Simulation summary

LiPaO3 [Immm]
functional: DFT-r2SCAN
theoretical band gap: 3.1 eV

calcium manganese chloride (CaMnCl4) [I4_1/a, No. 88]
functional: r2SCAN+U+rVV10
lowest optical vibration at Γ: 56 cm⁻¹
highest vibration at Γ, without the longitudinal shift: 302 cm⁻¹

LaMgAl [Imma]
functional: DFT-r2SCAN
volume: 25 Å³ per atom

BaP<sub>2</sub> [#20]
functional: r2SCAN+rVV10
volume: 30 Å³ per atom

Ta<sub>4</sub>CoRu<sub>3</sub> [#229]
functional: DFT-r2SCAN
bulk modulus: 254 GPa

TaCoB [#62]
functional: DFT-PBE
density: 12.68 g/cm³
energy above competing phases: 6 meV/atom
cohesive energy: 7.09 eV/atom
states at Fermi level: 0.79 per eV per atom

VNBr<sub>2</sub> [#59]
functional: r2SCAN+rVV10
net moment: 0.0 μB per atom

NaNiSn<sub>3</sub> [#221]
functional: DFT-r2SCAN
density: 5.76 g/cm³
energy above competing phases: 271 meV/atom
cohesive energy: 3.03 eV/atom
states at Fermi level: 0.59 per eV per atom

AgCuSe [#19]
functional: DFT-HSE06
theoretical least direct gap: 0.20 eV

Ra<sub>2</sub>SbI [#225]
functional: HSEsol
theoretical band gap: 1.4 eV

NaAlS<sub>2</sub> [#166]
functional: r2SCANh
net moment: 0.0 μB per atom

LiZr<sub>5</sub>Sb<sub>3</sub> [#193]
functional: DFT-r2SCAN
density: 7.28 g/cm³
energy above competing phases: 92 meV/atom
cohesive energy: 4.85 eV/atom
states at Fermi level: 0.62 per eV per atom